Within PBEsol, TlTiPSe₅ [C2/m] (remark: doubtful) is found to have a direction-averaged hole mass mh (harmonic mean) of 1.120 mₑ.
Within PBEsol, K8Sn3SiO12 [Pm] is found to have a direction-averaged hole mass mh (harmonic mean) of 3.260 mₑ.
Within LDA, ordered K₂.₅Na₀.₅Sb [P3m1] (remark: doubtful) is found to have a direction-averaged hole mass mh (harmonic mean) of 1.241 mₑ.
Within PBE+D3(BJ), ordered In₀.₅Ga₀.₅Se [P-3m1] is found to have a direction-averaged hole mass mh (harmonic mean) of 0.139 mₑ.
Within PBE+D3(BJ), ordered Cs₀.₅Rb₀.₅AsO₂ [Pmc2₁] is found to have a direction-averaged hole mass mh (harmonic mean) of 3.008 mₑ and an energy of mixing ΔE_mix (reference states: RbAsO₂ and CsAsO₂, both in space group Pbcm) of 5.636 meV per atom.
ordered Zr₀.₅Ti₀.₅SiO₄ [Pm] was studied in rSCAN (remark: doubtful), where its direction-averaged hole mass mh (harmonic mean) equals 2.124 mₑ.
A 2D slab of WSSe [Cm] (1 ML) was studied in LDA, where its direction-averaged hole mass mh (harmonic mean) equals 0.371 mₑ.
ordered Sb₂Se₁.₅Te₁.₅ [Pm] was studied in PBE+D3(BJ), where its direction-averaged hole mass mh (harmonic mean) equals 0.386 mₑ.
ordered In₀.₆Ga₀.₂Al₀.₂P₀.₈As₀.₂ [Cm] was studied in r2SCAN, where its direction-averaged hole mass mh (harmonic mean) equals 0.223 mₑ and its energy of mixing ΔE_mix (reference states: Ga₄AlP₄As and In₄AlP₄As, both in space group Cm) equals 9.977 meV per atom.
Within PBEsol, Sc5InN6 [C2/m] is found to have a direction-averaged hole mass mh (harmonic mean) of 0.390 mₑ.
Within r2SCAN+rVV10, RbPb2AsBr2 [P-6m2] is found to have a direction-averaged hole mass mh (harmonic mean) of 0.441 mₑ, a Hill shear modulus of 13.81 GPa, a Young's modulus E in the Hill approximation of 36.18 GPa, a C11 of 42.25 GPa and a C12 of 25.38 GPa.
Within TPSS, MgSiO3 [C2/m] is found to have a direction-averaged hole mass mh (harmonic mean) of 2.540 mₑ.
CaBe₂CS [P3m1] was studied in GLLB-SC, where its direction-averaged hole mass mh (harmonic mean) equals 0.546 mₑ.
Within r2SCAN, BaSrTiO4 [I4mm] (remark: doubtful) is found to have a direction-averaged hole mass mh (harmonic mean) of 1.408 mₑ.
scandium tantalum oxide (ScTaO₄) [C2/m] was studied in r2SCAN, where its direction-averaged hole mass mh (harmonic mean) equals 7.028 mₑ.
strontium lead lanthanum oxide (SrPbLa₄O₈) [Amm2] was studied in PBE, where its direction-averaged hole mass mh (harmonic mean) equals 2.754 mₑ and its max. Γ phonon freq. (computed cell) equals 482.8 cm^-1.
A 2D slab of BiSbTe₃ [P2/m] (1 ML) was studied in PBE+D3(BJ), where its direction-averaged hole mass mh (harmonic mean) equals 0.254 mₑ.
Within LDA, a 2D slab of SnPtS₂Se₂ [Pm] (number of layers: 2) is found to have a direction-averaged hole mass mh (harmonic mean) of 0.440 mₑ.
Within LDA, a 2D slab of GeP [C2/m] (1 ML) is found to have a direction-averaged hole mass mh (harmonic mean) of 0.547 mₑ.
Within PBEsol, ScInN2 [C2/m] (remark: doubtful) is found to have a direction-averaged hole mass mh (harmonic mean) of 0.589 mₑ.
Ga₃Al₃As₅P [Cm] was studied in PBEsol, where its direction-averaged hole mass mh (harmonic mean) equals 0.172 mₑ and its energy of mixing ΔE_mix (reference states: GaAlAs₂ and GaAlP₂, both in space group P1) equals 5.998 meV per atom.
Within PBEsol, vacancy-ordered double perovskite Cs₂TeBr₆ [Fm-3m] is found to have a direction-averaged hole mass mh (harmonic mean) of 1.501 mₑ and a max. Γ phonon freq. (computed cell) of 193.2 cm^-1.
Within r2SCAN, magnesium hafnium zirconium oxide (MgHfZrO₅) [Amm2] (remark: doubtful) is found to have a direction-averaged hole mass mh (harmonic mean) of 1.112 mₑ.
ordered K₀.₅Na₀.₅BiHf₂O₆ [Pmm2] was studied in PBEsol, where its direction-averaged hole mass mh (harmonic mean) equals 1.764 mₑ.
Within LAK, YLuTaNbO₈ [P2] is found to have a direction-averaged hole mass mh (harmonic mean) of 1.826 mₑ.
Within PBEsol, K₃TaSb₂O₉ [Cmmm] (remark: doubtful) is found to have a direction-averaged hole mass mh (harmonic mean) of 1.201 mₑ.
A 2D slab of rhombohedral BN (number of layers: 5) was studied in LDA, where its direction-averaged hole mass mh (harmonic mean) equals 1.094 mₑ.
ScLaBiFeO6 [R3] was studied in LDA (remark: not the ground state; doubtful), where its direction-averaged hole mass mh (harmonic mean) equals 3.693 mₑ.
Within PBE, Zn5SeTe4 [R3m] is found to have a direction-averaged hole mass mh (harmonic mean) of 0.210 mₑ.
Ga₄Al₂As₅P [P1] was studied in PBEsol, where its direction-averaged hole mass mh (harmonic mean) equals 0.187 mₑ and its energy of mixing ΔE_mix (reference states: Ga₂AlP₃ and Ga₂AlAs₃, both in space group Cc) equals 3.614 meV per atom.
Within rev-vdW-DF2, a 2D slab of ordered Hf₀.₇₅Zr₀.₂₅Se₀.₂₅S₁.₇₅ is found to have a direction-averaged hole mass mh (harmonic mean) of 0.244 mₑ and an alloy formation energy referenced to the corresponding Hf₃ZrS₈ and Hf₃ZrSe₈ sheets of 1.219 meV per atom.
ordered Sn₀.₂₅Ge₀.₅Si₀.₂₅O₂ [P-1] was studied in AM05, where its direction-averaged hole mass mh (harmonic mean) equals 1.314 mₑ.